Relaxed structures from a DFT study of these cases:
- bulk polar (Pca21) Hf0.5Zr0.5O2; ordered alloy, stress-free
- bulk rock-salt TiN; stress-free
- a shorted capacitor of polar (Pca21) Hf0.5Zr0.5O2 (001) between N-ended TiN(111) electrodes; 8 cation planes thick, ordered alloy, rock-salt TiN strained to fit the film, abrupt single-domain model

They can include metastable forms, forms that only their symmetry keeps from distorting, and reference structures, such as a clean host or a free molecule. Many lattices were held, and may come from another functional. Learned potentials proposed many of the starting structures, and made any amorphous part.

A periodic stack of film and electrode (24 Hf, 60 N, 99 O, 50 Ti and 24 Zr atoms), relaxed in r2SCAN+rVV10 with its third lattice vector free:
257
Lattice="5.2453 0 0 0.0046 15.1053 0 1.0171 -1.1757 36.7118" pbc="T T T"
Hf 5.126 4.898 0.032
Zr 2.573 7.753 0.039
O 0.696 6.722 0.425
O 0.683 1.67 0.497
O 3.315 1.086 0.554
O 3.387 6.017 0.635
O 0.716 11.714 0.568
O 3.239 11.177 0.924
O 1.395 9.061 1.116
O 3.982 13.72 1.122
O 4.001 3.636 1.247
O 1.39 4.054 1.233
O 4.008 8.767 1.245
O 1.335 14.153 1.158
Zr 2.736 -0.004 2.417
Hf 0.162 7.711 2.375
Hf 0.136 12.667 2.412
Hf 0.155 2.621 2.454
Zr 2.827 5.024 2.524
Zr 2.716 10.006 2.558
O 4.544 0.936 3.103
O 1.904 1.685 3.122
O 4.602 5.979 3.122
O 1.933 6.751 3.055
O 4.504 11.035 3.235
O 1.83 11.723 3.192
O 3.876 3.597 3.738
O 1.221 4.021 3.723
O 3.839 8.622 3.737
O 1.156 9.029 3.707
O 3.806 13.7 3.658
O 1.17 14.076 3.678
Hf 5.044 -0.075 4.958
Zr 2.429 2.636 5.009
Hf 5.072 4.957 4.999
Zr 2.427 7.66 5
Hf 5.036 10.01 5.01
Zr 2.421 12.71 4.975
O 3.283 0.903 5.623
O 3.274 5.915 5.598
O 0.647 1.645 5.654
O 0.656 6.671 5.671
O 3.27 10.973 5.663
O 0.663 11.706 5.712
O 1.35 9.035 6.24
O 4.004 13.668 6.222
O 1.355 14.085 6.225
O 3.995 3.598 6.263
O 1.35 4.004 6.255
O 3.986 8.622 6.256
Zr 2.767 -0.05 7.51
Hf 5.39 2.636 7.521
Zr 2.766 4.974 7.532
Hf 5.386 7.671 7.515
Zr 2.756 10.019 7.526
Hf 5.393 12.715 7.508
O 4.545 0.923 8.181
O 1.92 1.683 8.155
O 4.538 5.954 8.183
O 1.919 6.712 8.151
O 4.537 11.004 8.199
O 1.906 11.743 8.194
O 3.844 3.595 8.79
O 1.197 4.018 8.782
O 3.838 8.637 8.772
O 1.194 9.043 8.766
O 3.846 13.677 8.761
O 1.203 14.091 8.764
Hf 5.05 -0.059 10.039
Zr 2.425 7.649 10.043
Hf 5.055 10.001 10.027
Zr 2.437 12.716 10.043
Zr 2.413 2.636 10.063
Hf 5.029 4.953 10.058
O 3.262 0.887 10.659
O 0.636 1.666 10.701
O 3.251 5.911 10.675
O 0.621 6.692 10.684
O 3.295 10.976 10.691
O 0.672 11.703 10.74
O 3.966 3.585 11.341
O 1.32 4.02 11.313
O 3.996 8.632 11.288
O 1.346 9.037 11.291
O 4.007 13.662 11.3
O 1.362 14.085 11.288
Hf 5.375 7.645 12.546
Zr 2.769 10.018 12.527
Zr 2.776 -0.008 12.565
Hf 5.394 2.65 12.597
Zr 2.739 4.968 12.604
Hf 5.42 12.718 12.551
O 4.591 0.876 13.142
O 1.923 6.755 13.14
O 1.943 1.724 13.172
O 4.539 5.916 13.179
O 1.953 11.754 13.223
O 4.539 11.017 13.266
O 1.192 4.037 13.849
O 3.829 8.655 13.807
O 1.197 9.069 13.818
O 3.906 13.666 13.836
O 1.239 14.099 13.8
O 3.828 3.569 13.906
Zr 2.485 12.772 15.048
Hf 5.058 -0.047 15.056
Hf 4.968 4.936 15.101
Zr 2.361 7.707 15.076
Hf 5.054 9.984 15.051
Zr 2.385 2.631 15.193
O 3.192 0.774 15.492
O 0.471 1.795 15.546
O 3.14 5.906 15.576
O 0.512 6.763 15.571
O 0.716 11.742 15.657
O 3.4 11.081 15.912
O 1.231 4.122 16.325
O 3.908 8.641 16.285
O 1.356 14.105 16.288
O 1.287 9.102 16.414
O 3.886 3.61 16.539
O 4.006 13.7 16.475
Zr 2.81 0.085 17.53
O 2.023 1.853 17.542
Zr 2.593 5.223 17.549
Hf 5.257 7.535 17.478
Hf 5.566 12.633 17.48
Hf 5.454 2.635 17.554
Zr 2.852 10.07 17.606
O 4.435 5.84 18.009
O 1.861 7.009 17.997
O 4.546 0.936 18.062
O 1.342 11.093 18.211
O 3.998 11.809 18.574
O 1.462 13.882 18.746
O 1.287 4.07 18.844
O 4.188 8.826 18.791
Ti 4.018 11.846 20.444
Ti 1.419 13.579 20.582
Ti 1.318 4.299 20.668
Ti 4.036 8.738 20.651
N 5.819 11.912 21.002
N 3.088 10.33 21.052
N 3.225 13.434 21.062
N 3.146 4.296 21.215
N 5.674 5.916 21.235
N 5.715 -0.128 21.339
N 5.702 2.768 21.289
N 3.05 7.26 21.257
N 5.792 8.917 21.304
N 3.11 1.273 21.384
Ti 1.387 10.488 21.973
Ti 4.012 -0.283 22.127
Ti 3.975 2.816 22.108
Ti 3.966 5.798 22.054
Ti 1.345 7.343 22.081
Ti 1.393 1.332 22.161
N 4.874 1.326 23.602
N 4.743 4.327 23.632
N 2.248 5.905 23.636
N 4.885 7.278 23.639
N 2.157 8.864 23.629
N 2.15 11.801 23.649
N 2.267 -0.152 23.67
N 2.258 2.762 23.668
N 4.897 10.386 23.687
N 4.761 13.495 23.709
Ti 3.048 4.303 24.642
Ti 5.718 5.776 24.65
Ti 5.696 8.861 24.596
Ti 3.108 10.346 24.563
Ti 5.636 11.927 24.558
Ti 3.009 13.331 24.558
Ti 5.725 -0.205 24.723
Ti 5.736 2.803 24.719
Ti 3.131 7.348 24.655
Ti 3.106 1.289 24.78
N 1.343 4.342 25.935
N 3.959 5.838 25.926
N 1.341 7.351 25.935
N 3.956 8.869 25.91
N 1.34 10.364 25.95
N 3.953 11.897 25.914
N 1.353 13.385 25.936
N 3.984 -0.179 25.995
N 1.345 1.324 25.965
N 3.981 2.839 25.965
Ti 2.216 5.837 27.145
Ti 4.824 7.361 27.145
Ti 2.179 8.844 27.126
Ti 4.829 10.341 27.137
Ti 2.223 11.889 27.126
Ti 4.843 13.404 27.148
Ti 2.237 -0.159 27.167
Ti 4.889 1.344 27.177
Ti 2.22 2.837 27.168
Ti 4.835 4.361 27.156
N 5.733 -0.177 28.342
N 3.07 7.355 28.343
N 5.705 8.868 28.341
N 3.088 10.359 28.31
N 3.101 1.329 28.372
N 5.727 2.836 28.398
N 3.088 4.359 28.384
N 5.708 5.846 28.364
N 5.729 11.898 28.357
N 3.111 13.384 28.365
Ti 1.302 7.388 29.546
Ti 3.969 -0.197 29.645
Ti 3.947 5.879 29.614
Ti 3.957 8.884 29.561
Ti 1.348 10.383 29.607
Ti 1.323 1.366 29.733
Ti 4.005 2.863 29.661
Ti 1.335 4.355 29.67
Ti 4.073 11.943 29.73
Ti 1.437 13.356 29.737
N 4.813 1.257 30.639
N 4.822 10.326 30.622
N 2.309 11.803 30.569
N 4.936 13.473 30.579
N 2.197 -0.138 30.653
N 2.299 2.847 30.66
N 4.82 4.423 30.652
N 2.194 5.849 30.73
N 4.805 7.368 30.691
N 2.182 8.88 30.704
Ti 3.068 7.387 32.206
Ti 5.697 8.944 32.22
Ti 3.059 10.525 32.209
Ti 5.751 -0.351 32.275
Ti 3.162 1.284 32.257
Ti 3.109 4.267 32.275
Ti 5.707 5.799 32.276
N 4.029 2.797 32.946
N 3.931 8.952 32.885
N 1.406 1.189 33.031
N 3.946 5.839 32.984
N 1.32 7.384 32.964
N 4.005 11.948 33.025
N 4.033 -0.147 33.14
N 1.349 4.331 33.114
N 1.374 10.379 33.11
N 1.367 13.346 33.068
Ti 5.872 2.71 33.805
Ti 3.167 13.398 33.816
Ti 5.71 11.829 33.947
O 4.533 13.176 35.316
O 2.043 2.739 35.397
O 4.804 2.724 35.444
O 4.921 10.633 35.372
O 1.957 12.625 35.362
O 4.522 7.742 35.499
Hf 5.618 9.123 36.527
Zr 3.452 1.692 36.59
Zr 3.476 11.628 36.561
Hf 6.021 13.867 36.665

A periodic stack of film and electrode (24 Hf, 60 N, 99 O, 50 Ti and 24 Zr atoms), relaxed in r2SCAN+rVV10 with its third lattice vector free:
257
Lattice="5.2453 0 0 0.0046 15.1053 0 -0.2236 -1.5454 35.3231" pbc="T T T"
Hf 5.109 4.83 0.048
Zr 2.527 7.568 0.068
Zr 2.439 12.847 0.057
O 3.322 11.088 0.544
O 0.699 6.62 0.619
O 3.476 5.998 0.769
O 0.722 11.75 0.766
O 3.346 1.014 0.861
O 0.713 1.681 0.859
O 1.352 9.08 0.969
O 4.054 3.578 1.244
O 1.448 4.031 1.16
O 3.998 8.683 1.214
O 4.011 13.737 1.242
O 1.345 14.189 1.164
Hf 0.117 7.651 2.443
Zr 2.8 4.978 2.55
Zr 2.73 10.059 2.46
Hf 0.142 12.754 2.529
Zr 2.765 -0.006 2.603
Hf 0.169 2.632 2.6
O 1.932 6.752 3.065
O 4.501 11.033 3.125
O 4.556 5.994 3.225
O 1.917 11.782 3.154
O 4.536 0.961 3.286
O 1.916 1.697 3.279
O 1.163 9.078 3.626
O 3.809 8.683 3.708
O 3.854 3.627 3.795
O 1.217 4.071 3.766
O 3.844 13.694 3.788
O 1.194 14.117 3.766
Zr 2.434 7.682 5.002
Hf 5.038 10.024 4.987
Hf 5.049 -0.045 5.096
Zr 2.434 2.655 5.115
Hf 5.053 4.99 5.077
Zr 2.423 12.72 5.07
O 3.282 10.981 5.642
O 3.277 0.912 5.721
O 0.644 1.689 5.737
O 3.266 5.953 5.654
O 0.654 6.727 5.655
O 0.632 11.75 5.66
O 3.995 8.646 6.243
O 1.35 9.081 6.213
O 3.992 3.62 6.324
O 1.342 4.051 6.314
O 3.985 13.675 6.313
O 1.347 14.106 6.306
Hf 0.149 7.702 7.532
Zr 2.768 10.033 7.543
Zr 2.769 -0.033 7.611
Hf 0.151 2.666 7.607
Zr 2.775 5.005 7.602
Hf 0.148 12.732 7.575
O 1.932 6.763 8.145
O 1.936 11.786 8.149
O 4.565 0.923 8.219
O 1.939 1.726 8.191
O 4.571 5.966 8.177
O 4.553 10.997 8.18
O 3.864 3.613 8.842
O 1.222 4.054 8.839
O 3.856 8.646 8.78
O 1.209 9.085 8.773
O 3.867 13.676 8.832
O 1.212 14.11 8.834
Hf 5.044 -0.042 10.112
Zr 2.429 2.651 10.129
Hf 5.049 4.981 10.104
Zr 2.431 7.677 10.069
Hf 5.048 10.019 10.059
Zr 2.426 12.729 10.097
O 3.245 5.91 10.636
O 3.251 10.955 10.646
O 3.24 0.869 10.664
O 0.615 1.72 10.681
O 0.623 6.747 10.659
O 0.629 11.769 10.681
O 3.986 8.63 11.313
O 1.332 9.08 11.307
O 3.978 3.596 11.366
O 1.328 4.058 11.364
O 3.97 13.664 11.357
O 1.337 14.115 11.362
Zr 2.785 -0.027 12.64
Hf 0.174 2.663 12.619
Zr 2.792 4.995 12.626
Hf 0.165 7.669 12.568
Zr 2.767 10.029 12.559
Hf 0.158 12.738 12.591
O 2.008 6.821 13.048
O 4.65 0.835 13.077
O 2.018 1.806 13.057
O 4.637 5.875 13.075
O 4.605 10.93 13.091
O 1.96 11.806 13.146
O 3.877 8.607 13.836
O 1.263 9.093 13.844
O 3.922 3.574 13.891
O 1.265 4.081 13.897
O 3.901 13.624 13.892
O 1.239 14.108 13.884
Zr 2.423 7.636 15.047
Hf 5.024 10.018 14.969
Hf 5.032 -0.007 15.059
Zr 2.435 2.662 15.088
Hf 5.035 5.007 15.091
Zr 2.398 12.708 15.106
O 3.097 0.713 15.25
O 0.485 1.909 15.309
O 3.097 5.737 15.284
O 0.458 6.949 15.273
O 3.161 10.823 15.414
O 0.444 11.87 15.488
O 3.928 3.566 16.447
O 3.911 8.671 16.427
O 1.166 9.222 16.429
O 3.92 13.614 16.436
O 1.276 14.21 16.394
O 1.284 4.142 16.457
Zr 2.82 0.11 17.347
O 4.733 0.704 17.284
O 2.133 1.935 17.296
Hf 0.211 2.52 17.349
O 4.702 5.761 17.309
O 2.092 6.979 17.268
Hf 0.176 7.574 17.308
Zr 2.691 10.165 17.367
O 2.075 12.042 17.354
Hf 0.206 12.709 17.428
Zr 2.808 5.14 17.456
O 4.53 10.955 17.931
N 3.417 3.408 19.51
N 0.839 4.846 19.546
N 0.679 7.884 19.515
N 3.31 9.288 19.458
N 0.776 13.926 19.469
N 3.305 0.351 19.582
N 0.698 1.897 19.571
N 3.366 6.322 19.597
N 1.024 10.908 19.577
N 3.445 12.53 19.611
Ti 4.369 10.87 19.899
Ti 1.567 0.331 20.418
Ti 4.207 1.868 20.433
Ti 1.655 3.366 20.442
Ti 1.62 6.364 20.414
Ti 4.212 7.869 20.441
Ti 4.3 4.861 20.452
Ti 1.631 9.38 20.485
Ti 1.726 12.414 20.496
Ti 4.283 13.937 20.461
N -0.107 0.37 21.817
N 2.518 1.879 21.823
N -0.099 3.379 21.824
N 2.532 4.869 21.83
N -0.097 6.374 21.809
N 2.506 7.888 21.801
N -0.125 9.417 21.764
N 2.525 10.925 21.825
N -0.055 12.457 21.807
N 2.525 13.972 21.826
Ti 3.375 0.341 22.998
Ti 0.786 1.865 23.029
Ti 3.423 3.373 23.037
Ti 0.787 4.879 23.034
Ti 3.379 6.397 23.014
Ti 0.766 7.873 22.984
Ti 3.404 9.426 22.954
Ti 0.755 10.928 22.975
Ti 3.424 12.408 23.005
Ti 0.79 13.938 23.006
N 1.664 0.364 24.212
N 4.264 1.872 24.216
N 1.661 3.374 24.244
N 4.275 4.876 24.228
N 1.66 6.396 24.211
N 4.257 7.916 24.18
N 1.649 9.426 24.177
N 4.274 10.931 24.193
N 1.667 12.433 24.201
N 4.276 13.946 24.196
Ti -0.116 0.367 25.393
Ti -0.092 6.416 25.391
Ti 2.474 7.926 25.39
Ti -0.113 9.434 25.381
Ti 2.511 13.954 25.419
Ti 2.514 1.898 25.498
Ti -0.018 3.409 25.536
Ti 2.553 4.877 25.466
Ti 2.548 10.993 25.458
Ti -0.004 12.475 25.471
N 0.738 -1.1 26.52
N 0.761 4.969 26.536
N 0.762 7.927 26.532
N 0.774 10.869 26.538
N 3.511 12.432 26.548
N 3.36 0.339 26.606
N 0.745 1.788 26.554
N 3.522 3.351 26.574
N 3.397 6.424 26.598
N 3.392 9.439 26.577
Ti 4.114 -1.2 27.947
Ti 4.3 7.911 27.93
Ti 1.577 0.267 27.976
Ti 4.304 1.891 28.041
Ti 1.729 6.34 27.992
Ti 1.727 9.584 28.005
Ti 4.373 11.011 27.985
Ti 4.338 4.86 28.083
N 2.594 4.91 28.84
N -0.01 6.467 28.826
N -0.14 0.268 28.892
N -0.136 3.357 28.922
N 2.515 7.99 28.864
N -0.063 9.367 28.86
N 2.47 -1.07 29.038
N 2.593 1.677 28.97
N 2.748 10.807 29.006
N 4.917 12.525 28.99
Ti 1.712 3.322 29.471
Ti 0.67 -1.31 30.428
Ti 3.35 12.297 30.396
Ti 0.809 7.856 30.495
Ti 3.393 9.392 30.53
Ti 3.162 0.396 30.587
N 4.339 7.849 31.249
N 4.152 -1.19 31.344
N 1.751 3.419 31.306
N 1.706 6.456 31.347
N 1.693 9.366 31.3
N 1.67 12.473 31.335
N 4.199 10.907 31.378
N 1.541 0.087 31.515
N 4.163 1.686 31.586
Ti 0.922 4.942 32.104
N 4.293 4.859 32.311
Ti 3.389 6.598 32.289
Ti 0.581 10.586 32.34
Ti 3.323 3.198 32.388
Ti -0.008 0.65 32.771
Ti 2.422 13.471 32.943
O 1.851 5.024 33.625
O 0.147 9.325 33.564
O 1.159 11.835 33.7
O 3.778 -0.106 33.815
O 1.142 -0.689 33.967
O 0.614 1.954 33.95
O 3.445 7.244 34.015
O 3.532 12.465 34.046
O 3.271 2.616 34.12
Zr 2.209 1.007 35.221
Hf 4.764 -1.432 35.31
Hf 4.791 8.599 35.302
